DFT results

Within r2SCAN, the C54 TiSi₂(001)/3C-SiC(111) (Si-terminated) coincidence interface with Ni at a substitutional Ti site (lowest-energy site, 1 solute per 0.59 nm², 3:7 surface-cell match, 10.7° rotation, SiC strained 1.6% and 1%, a < b < c setting) (remark: an idealized interface, with no sites tried inside the SiC) is found to have a smallest Ni-Si spacing around the Ni solute of 2.27 Å, a smallest Ni-Ti spacing around the Ni solute of 2.94 Å, a q_Bader of the Ni solute of -0.48 e and a V_Vor(Ni solute) of 13.5 Å³.